Ba2AgAuSb2 (No. 7) (+0.5% [100] uniaxial strain) was studied in DFT-PBEsol, where its lowest optical phonon frequency at Γ (imaginary shown as negative) equals 43.39 cm^-1.

Ti3Te5Se (No. 157) was studied in DFT (LDA) (remark: doubtful: it includes the strain energy of another functional's geometry), where its heat of formation equals -0.78 eV/atom.

BaNi3O4 (No. 65) was studied in PBEsol+SOC, where its net magnetization equals 0.25 μB/atom.

Mg2OS (No. 59) ((001)-plane biaxial strain: +0.8%) was studied in HSE06+BSE, where its n_BSE(589 nm) equals 2.277.

Pt2Au3 (R-3m) (+1% biaxial strain in the (0001) plane) was studied in EAM (force field), where its lowest optical phonon frequency at Γ (imaginary shown as negative) equals 29.05 cm^-1.

Within GFN1-xTB (tight binding), AlIn3NP3 (No. 8) (sheared by +1.2% between the [100] and [010] axes) is found to have a lowest optical phonon frequency at Γ (imaginary shown as negative) of 44.44 cm^-1.

K2Ca2AsP (No. 115) was studied in DFT-PBEsol, where its lowest optical phonon frequency at Γ (imaginary shown as negative) equals 69.71 cm^-1, its mean electronic dielectric constant ε∞ equals 5.901 and its polarization-averaged long-wavelength refractive index equals 2.429.

V4GaGe (No. 123) was studied in AM05, where its DOS within ~0.2 eV of EF equals 0.767 states/eV per atom.